yttrium scandium gallium nitride (YSc3GaN5) (R3m) | PBEsol | formation energy: -1.6 eV/atom
Ba2PtAl2 (R-3m) | r2SCAN+SOC | formation energy: -0.6 eV/atom
CdInSbTe (R3m) | PET-OMat-S (machine-learned potential) | formation energy: -0.3 eV/atom
zirconium platinum silicide (ZrPt6Si4) (P-6m2) | AM05 | formation energy: -0.8 eV/atom
trimanganese silicide (Mn3Si) (P63/mmc) | LDA (remark: not the ground state; doubtful: it includes the strain energy of another functional's geometry) | formation energy: -0.2 eV/atom [experiment: Mn3Si (Fm-3m): formation enthalpy = -136.8 kJ/mol]
intermetallic LaYHgZn (F-43m) | r²SCAN | formation energy: -0.4 eV/atom
RhNiSb (P4/nmm) | vdW-DF2 | formation energy: -0.1 eV/atom
BaCu2GeSe4 (I222) | r²SCAN | formation energy: -0.8 eV/atom
intermetallic Sr2ZnBi2 (Cmc21) | SevenNet-l3i5+D3(BJ) (machine-learned potential) (remark: doubtful: it relaxed to a cell whose proportions differ from the given one's by over 8%) | formation energy: -0.7 eV/atom
HfNbMoN3 (P312) | PET-OMat-S (machine-learned potential) | formation energy: -1.0 eV/atom
barium nickel zinc fluoride (BaNiZnF6) (P312) | TPSS (remark: doubtful: it includes the strain energy of another functional's geometry) | formation energy: -2.7 eV/atom
ordered Sb2Se0.5Te2.5 (C2/m) | PET-OMat-S (machine-learned potential) | formation energy: -0.1 eV/atom